| crystal | symmetry | system | measured | theory | remark | result |
|---|---|---|---|---|---|---|
| ScCo₆Ge₄Si₂ | P6/mmm, No. 191 | (101̄1) surface plane, 7.4 Å slab | - | DFT (PBEsol) | - | density of states N(E) averaged over approximately E_F ± 0.2 eV 0.846 states/eV per atom |
| Pt₂S₂SeTe | P2/m, No. 10 | neutral S-on-Se antisite defect (SSe), 24-atom host supercell, chemical potentials taken from the elemental phases | - | rVV10 | - | formation enthalpy -0.07 eV |
| Sr₂Mg₂SiGe | P4mm, No. 99 | substitutional Pb on the Mg site (PbMg), 1/8 substitution | - | HSE06 hybrid DFT | - | density of states N(E) averaged over approximately E_F ± 0.4 eV 0.200 states/eV per atom |
| TaNb2 | I4/mmm | (001) surface, 4.9 Å film | - | HISS+SOC | doubtful: it includes the strain energy of another functional's geometry | surface energy 2.50 J/m^2 |
| Mg₁₂PdIn₃ | P4/mmm, No. 123 | neutral Pd-on-In antisite defect (PdIn) (site 2 of 2), 32-atom host supercell, chemical potentials taken from the elemental phases | - | DFT (PBEsol) | - | formation enthalpy -0.68 eV |
| Au₂GaSb | I4̄2d, No. 122 | (110) surface plane, 9.6 Å slab | - | HSE06 hybrid DFT | doubtful: it includes the strain energy of another functional's geometry | surface energy 0.42 J/m^2 |
| SrRuIrGa2 | I-4m2 | (100) surface, 6.4 Å film | - | HSE06 hybrid DFT | - | calculated energy band gap 0.00 eV |
| MgPd₂Zn | P4/mmm, No. 123 | (110) surface plane, 6.2 Å slab | - | DFT-LDA | - | workfunction 4.19 eV |
| Ti₃Pt | Pm3̄n, No. 223 | substitutional Ni on the Pt site (NiPt), 1/8 substitution | - | DFT (PBEsol) | - | density of states N(E) averaged over approximately E_F ± 0.4 eV 1.224 states/eV per atom |
| CoNi₄ | I4/m, No. 87 | (110) surface plane, 3.9 Å slab | - | r²SCAN+SOC | - | magnetization M 1.05 μ_B/atom |
| SrY₂F₈ | P4/mmm, No. 123 | neutral interstitial F (Fᵢ), 33-atom host supercell, chemical potentials taken from the elemental phases | - | HSE06 hybrid DFT | doubtful: it includes the strain energy of another functional's geometry | formation enthalpy 1.19 eV |
| RuCoNi₂Al₄ | P4/mmm, No. 123 | substitutional In on the Ru site (InRu), 1/4 substitution | - | DFT (PBEsol) | - | energy of substitution 3.31 eV |
| CsMgI3 | P63/mmc | - | band gap 4.8 eV (CsNiCl3 type, approximate value) | sX-LDA | - | calculated energy band gap 3.59 eV |
| MnRh₂Ga | Fm3̄m, No. 225 | (110) surface plane, 10.6 Å slab | - | HISS | doubtful: it includes the strain energy of another functional's geometry | surface energy 1.92 J/m^2 |
| NbAsSe₅ | P2₁/m, No. 11 | - | - | rVV10 | - | density of states N(E) averaged over approximately E_F ± 0.4 eV 0.315 states/eV per atom; G_VRH 19.96 GPa; VRH-averaged elastic modulus E 50.52 GPa; Poisson's ratio (Voigt–Reuss–Hill average) 0.266 |
| Ca₆TiO₈ | Fm3̄m, No. 225 | substitutional N on the O site (NO) (5-fold site), doped with 6.25% nitrogen | - | LAK | - | net μ_spin per cell 1 Bohr magnetons |
| Gd2S3-type scandia | - | (100) surface plane, 5.6 Å slab | bulk Sc2O3 (Ia-3): band gap 6.0 eV (approximate) | HISS | - | calculated lowest direct band-gap energy E_dir 6.086 eV |
| MgPb2S3 | P-3m1 | (11-20) surface, 12.0 Å film | - | DFT (PBEsol) | doubtful: the cells may differ in a second way, such as a distortion that only some of them made, so their differences needn't come from the stated change | surface energy 0.48 J/m^2 |
| Mg2Au3Bi | P4/mmm | (110) surface, 4.7 Å film | - | HSE06 hybrid DFT | doubtful: it includes the strain energy of another functional's geometry | surface energy 0.64 J/m^2 |
| Mo2O2ICl7 | P1 | - | - | rev-vdW-DF2 | doubtful: the cell and its end members may not have kept one structure | mixing enthalpy with respect to I4 MoOCl₄ and I4 MoOI₄ 6.153 meV atom⁻¹ |
| AuAg₃ | C2/m, No. 12 | (010) surface plane, 4.3 Å slab | - | HSE06 hybrid DFT | - | calculated energy band gap 0.00 eV |
| LuCo₂Ge₂ | I4/mmm, No. 139 | substitutional In on the Ge site (InGe), 1/10 substitution | - | r2SCAN meta-GGA | - | a-axis length 3.909 Å; lattice parameter c 10.07 Å; ⟨d⟩ from the doped site to its 5 NNs 2.497 Å; relative change in volume per atom 2.460 % |
| Cu₂NiAsS₄ | I4̄2m, No. 121 | substitutional Cd on the Ni site (CdNi), 1/4 substitution | - | r2SCAN meta-GGA | - | energy of substitution -0.54 eV |
| LaPdNiSb₂ | P4/nmm, No. 129 | (100) surface plane, 4.6 Å slab | - | r²SCAN+rVV10 | - | workfunction 4.21 eV |